According to r²SCAN, Ni3PtZn4 in P4/mmm, No. 123 has a bulk modulus B_0 of 176 GPa.
According to r2SCAN+rVV10, NaCuAl2Te4 in Pmn21 has a bulk modulus B_0 of 42 GPa.
According to r²SCAN, BeAlRhSe4 in Imma has a bulk modulus B_0 of 88 GPa.
At the r2SCAN+rVV10 level, CuPt-ordered In2AsP in R3m, No. 160 shows a bulk modulus B_0 of 65 GPa.
At the r2SCAN+rVV10 level, Ga5Si2As5Te4 in C222, No. 21 shows a bulk modulus B_0 of 38 GPa.
At the r²SCAN level, Ca7Si2Bi2 in R-3m, No. 166 shows a bulk modulus B_0 of 35 GPa.
At the r²SCAN level, Mg5Fe(CO3)6 in P-3, No. 147 shows a bulk modulus B_0 of 119 GPa.
According to r2SCAN+rVV10, SnBi2 in P-3m1, No. 164 has a bulk modulus B_0 of 55 GPa.
According to r²SCAN, CaZn2OS2 in P3m1, No. 156 has a bulk modulus B_0 of 77 GPa.
According to r²SCAN, TiCoB in Pnma, No. 62 has a bulk modulus B_0 of 242 GPa.
At the r²SCAN level, Cu3Au-type TaIr3 shows a bulk modulus B_0 of 351 GPa.
At the r²SCAN level, Fe2Al2SiTe2 in C2/m, No. 12 shows a bulk modulus B_0 of 34 GPa.